Q: What does r2SCAN+rVV10 give for HfBeB4 (Cmmm)?
A: The net magnetic moment is 0.0 μB/atom.

Q: What does r²SCAN give for Nb3AlB8 (P6/mmm)?
A: The net magnetic moment is 0.0 μB/atom.

Q: What does r2SCAN+rVV10 give for PtSnSe (P213)?
A: The net magnetic moment is 0.0 μB/atom.

Task: estimate the r²SCAN result for Zr2CoNi (Fm-3m).
Answer: net magnetic moment 0.0 μB/atom

Q: What does r²SCAN give for NaPtCu (Imma)?
A: The net magnetic moment is 0.0 μB/atom.

Task: estimate the r²SCAN result for UCr2Al20 (Fd-3m).
Answer: net magnetic moment 0.2 μB/atom

Task: estimate the r²SCAN result for Nd2Ga2Te (R-3m) (remark: 4f moments left out).
Answer: net magnetic moment 0.0 μB/atom

Task: estimate the r²SCAN result for KBa (R-3m).
Answer: net magnetic moment 0.0 μB/atom

Task: estimate the r²SCAN result for monoclinic indium orthovanadate (C2/m).
Answer: net magnetic moment 0.0 μB/atom

Q: What does r2SCAN+rVV10 give for La4AuBr5 (C2/m)?
A: The net magnetic moment is 0.0 μB/atom.

Q: What does r²SCAN give for SiAsS (P-1)?
A: The net magnetic moment is 0.0 μB/atom.

Task: estimate the r²SCAN result for BaSrTa2O6 (Fm-3m).
Answer: net magnetic moment 0.0 μB/atom

Q: What does r²SCAN give for Cu16Hg7MnGe8S32 (Cm) (remark: the magnetic order is undecided)?
A: The net magnetic moment is 0.1 μB/atom.

Q: What does r²SCAN give for NiGe(BO3)2 (R-3) (remark: the magnetic order is undecided)?
A: The net magnetic moment is 0.2 μB/atom.

Q: What does HSE06 give for CaZnSeS (P3m1)?
A: The net magnetic moment is 0.0 μB/atom.

Task: estimate the r²SCAN result for Heusler Co2ZrSn (Fm-3m).
Answer: net magnetic moment 0.5 μB/atom
Measurements on Co2ZrSn (Fm-3m) find a saturation moment per atom of 0.453 μB (Heusler).

Q: What does r²SCAN give for Sm2Rh3Ga (R-3m) (remark: 4f moments left out)?
A: The net magnetic moment is 0.0 μB/atom.

Task: estimate the r²SCAN result for DyRh3Si2 (P6/mmm) (remark: 4f moments left out).
Answer: net magnetic moment 0.0 μB/atom

Q: What does r2SCAN+rVV10 give for LiYGa4 (P-6m2)?
A: The net magnetic moment is 0.0 μB/atom.

Task: estimate the r²SCAN result for ZrTa3N6 (P21/m).
Answer: net magnetic moment 0.0 μB/atom

Q: What does r²SCAN give for TlSmF4 (Pnma) (remark: 4f moments left out)?
A: The net magnetic moment is 0.0 μB/atom.

Q: What does HSE06 give for LiBiP4O12 (C2/c)?
A: The net magnetic moment is 0.0 μB/atom.

Q: What does r2SCAN+rVV10 give for PdSe2 (Pa-3)?
A: The net magnetic moment is 0.0 μB/atom.

Task: estimate the r²SCAN result for LaPdSb2 (P4/nmm).
Answer: net magnetic moment 0.0 μB/atom